Calculated properties

Q: What does PBEsol, with HSE06's band energies give for Rb2Sn2S3 (I213)?
A: The ambipolar mobility is 50 cm²/(V s).

Q: What does PBEsol, with HSE06's band energies give for GeSi$_{4}$S$_{6}$ (F$\bar{4}$3m) (carriers: both)?
A: The ambipolar mobility is 15 cm²/(V s).